Calculated properties

Formula	System	Functional	Result
hydroxylated monoclinic ZrO2(-111), with 4.5 bridging OH per nm²	reaction O-H* + GaMe3 → O-GaMe2* + CH4 (first ligand exchange), 1.33 nm² cell	r2SCAN+rVV10	r(Ga-O), bond formed, in the product geometry 1.95 Å
β-phase Ga2O3(010) surface after hydroxylation, with areal densities of 5.8 nm⁻² for terminal OH and 5.8 nm⁻² for bridging OH	reaction O-GaMe2* + O3 → O-GaMe(OOOMe)* (oxidant's insertion; following O-H* + GaMe3 → O-GaMe2* + CH4; the grafted Ga is bonded to one O and one OH of the surface), 1.37 nm² cell	r2SCAN+rVV10	r(Ga-O), bond formed, in the product geometry 1.90 Å; r(C-O), bond formed, in the product geometry 1.43 Å